Computed values

Formula & Space group & System & Method & Result & expt. \\
\hline
TiC (titanium carbide) & P6$_{3}$/mmc, No. 194 & - & DFT (PBEsol) & density of states within about 0.2 eV of the Fermi level 0.117 states/eV per atom; shear modulus (Hill average) 80.47 GPa; Young's modulus (Hill average) 213.8 GPa; elastic constant C11 268.3 GPa; elastic constant C12 218.2 GPa; elastic constant C13 90.86 GPa & TiC (face centered cubic, Fm-3m): shear modulus 186 GPa; TiC (phase not stated): Young's modulus 450 GPa (fibre, tensile) \\
intermetallic PtAgCuAl & Pmmm, No. 47 & at 3 GPa & DFT (PBE) & density of states within about 0.2 eV of the Fermi level 0.366 states/eV per atom; mean Fermi velocity 7.093 10⁵ m/s & - \\
B1 C1 Ta4 & I422, No. 97 & +2.25% shear strain between [001] and [100] & DFT (PBE) & density of states within about 0.2 eV of the Fermi level 0.502 states/eV per atom; energy relative to the unstrained cell 3.095 meV/atom; shear stress 3.347 GPa & - \\
CaGe$_{2}$ (calcium digermanide) & P6/mmm, No. 191 & on the lattice of EuGe2 & DFT (LDA) & density of states within about 0.2 eV of the Fermi level 0.384 states/eV per atom; mean Fermi velocity 7.743 10⁵ m/s & - \\
AgCuZn2 & P4/mmm & +3% uniaxial strain along [110] & DFT (PBE) & density of states within about 0.2 eV of the Fermi level 0.254 states/eV per atom; mean Fermi velocity 12.53 10⁵ m/s; energy relative to the unstrained cell 2.366 meV/atom; uniaxial stress, positive in tension 1.727 GPa & - \\
Re2 Se3 Te1 & P3m1, No. 156 & - & rev-vdW-DF2 & density of states within about 0.2 eV of the Fermi level 0.907 states/eV per atom & - \\
intermetallic NiAgIn & P6$_{3}$/mmc, No. 194 & - & DFT (PBEsol) & density of states within about 0.2 eV of the Fermi level 0.539 states/eV per atom & - \\
IrPtSi2 & Pmc21 & +3.6% shear strain between [010] and [100] & DFT (PBEsol) & density of states within about 0.2 eV of the Fermi level 0.148 states/eV per atom; energy relative to the unstrained cell 6.608 meV/atom; shear stress 4.050 GPa & - \\
cobalt platinum silicide (CoPt$_{3}$Si$_{4}$) & Pm, No. 6 & +3% shear strain between [010] and [001] & DFT (PBEsol) & density of states within about 0.2 eV of the Fermi level 0.265 states/eV per atom; energy relative to the unstrained cell 4.493 meV/atom; shear stress 3.445 GPa & - \\
TiSi (titanium monosilicide) & Cmmm, No. 65 & +1% uniaxial strain along [001] & revPBE & density of states within about 0.2 eV of the Fermi level 0.558 states/eV per atom; mean Fermi velocity 4.712 10⁵ m/s & - \\
Ge1 In1 P1 & P6$_{3}$/mmc, No. 194 & on the lattice of InBGe & r2SCAN+SOC & density of states within about 0.2 eV of the Fermi level 0.395 states/eV per atom & - \\
intermetallic NiCu$_{2}$Al & R-3m, No. 166 & +2.25% uniaxial strain along [0001] & DFT (PBEsol) & density of states within about 0.2 eV of the Fermi level 0.613 states/eV per atom; mean Fermi velocity 4.447 10⁵ m/s; energy relative to the unstrained cell 4.158 meV/atom; uniaxial stress, positive in tension 5.030 GPa & - \\